Ti3GeO8 (P2/m), neutral Ti vacancy (site 2 of 2), 48-atom cell, from the pure elements
functional: PBE
E_form: 14.09 eV

galena (PbS), (001) face, 9.0 Å film
functional: r2SCAN
surface energy γ: 0.31 J m-2

ordered MoS0.5Te1.5 (P3m1, No. 156), neutral V_S, 24-atom cell
functional: LDA
maximum site-projected spin moment: 0.001 μB

CdI2-type HfS2, two-dimensional (2D) nanosheet, 2 layers
functional: LDA
conduction-band effective mass: 0.42 m0